Within HSE06, Fe₂HfF₈ (space group I4̄2m, #121) is found to have a sizes of the largest moments within atomic spheres (Fe) of 3.46 μB.
Within r2SCAN, Cs2KHfOF5 (space group I4mm) is found to have a field gradient Vzz (O) of -4.31 ×10²¹ V/m², a field gradient's asymmetry (O) of 0.00, a quadrupole coupling size (O) of 2.67 MHz and a highest NQR line (O) of 0.801 MHz.
Ti₆VNi₅ (space group P2/m, #10) was studied in r2SCAN, where its electrons per atom (filled shells, Ti 3d) equals 3.0, its band centre from the Fermi level (filled shells, Ti 3d) equals -2.05 eV, its electrons per atom (filled shells, V 3d) equals 4.0, its band centre from the Fermi level (filled shells, V 3d) equals -1.72 eV, its electrons per atom (filled shells, Ni 3d) equals 8.8 and its band centre from the Fermi level (filled shells, Ni 3d) equals -2.53 eV.
Within r2SCAN, YScCr₂Si₂C (space group Cm, #8) is found to have an electrons per atom (filled shells, Y 4d) of 2.2, an electrons per atom (filled shells, Sc 3d) of 1.8, a band centre from the Fermi level (filled shells, Sc 3d) of -2.28 eV, an electrons per atom (filled shells, Cr 3d) of 5.1, a band centre from the Fermi level (filled shells, Cr 3d) of -2.38 eV and an electrons per atom (filled shells, Si 3p) of 3.1.
Within r2SCAN, Ce₄Pa₃UN₈ (space group R3̄m, #166) is found to have a mean Bader basin volume (Ce) of 19.4 Å³, a mean Bader basin volume (Pa) of 17.9 Å³, a mean Bader basin volume (U) of 17.2 Å³ and a mean Bader basin volume (N) of 12.8 Å³.
Sr₆Bi₃O₂ (space group I4/mmm, #139) was studied in r2SCAN+rVV10, where its net magnetic moment equals 0.00 μB per atom.
Within HSE06, Ra₂OAtF (space group C2/m, #12) is found to have a calculated band gap of 3.46 eV.
Within r2SCAN, SrAgAu (space group P6̄m2, #187) is found to have a volume of 25.9 Å³ per atom.
Ti₄Ir₃Zn (space group Fmmm, #69) was studied in r2SCAN, where its wavelength (dip in reflectance) equals 450 nm and its reflectance (dip in reflectance) equals 47 %.
Hf₄Cu₂S (space group C2/m, #12) was studied in r2SCAN, where its elastic constant (C44) equals 72.0 GPa, its elastic constant (C55) equals 70.7 GPa, its elastic constant (C66) equals 101 GPa, its elastic constant (C15) equals 3.9 GPa, its elastic constant (C25) equals 13.2 GPa and its elastic constant (C35) equals -8.2 GPa.
Within r2SCAN+rVV10, SbNSe (space group P2₁/c, #14) is found to have a calculated least direct gap of 1.75 eV and a calculated band gap with spin-orbit coupling of 1.27 eV.
Within r2SCAN, AgTiF₆ (space group P1̄, #2) is found to have a mean Bader basin volume (Ag) of 15.2 Å³, a mean Bader basin volume (Ti) of 6.5 Å³ and a mean Bader basin volume (F) of 14.8 Å³.
KLiMnBr₄ (space group P2₁/m, #11) was studied in r2SCAN+U+rVV10, where its formation energy equals -1.54 eV per atom.
Y₂CuB₄O₁₀ (space group P2₁/c, #14) was studied in r2SCAN, where its bulk over shear modulus equals 1.74, its longitudinal sound speed equals 8.62 km/s, its transverse sound speed equals 4.91 km/s, its mean sound speed equals 5.46 km/s, its Debye temperature equals 779 K and its minimum lattice thermal conductivity equals 2.4 W/(m K).
Within r2SCAN, TaNbB4 (space group Immm) is found to have a states at the Fermi level per eV per atom of its element (Ta 5d) of 0.53, a states at the Fermi level per eV per atom of its element (Nb 4d) of 0.84 and a states at the Fermi level per eV per atom of its element (B 2p) of 0.12.
erbium nickelate perovskite (space group P2₁/c, #14) was studied in r2SCAN+U, where its bulk modulus equals 200 GPa.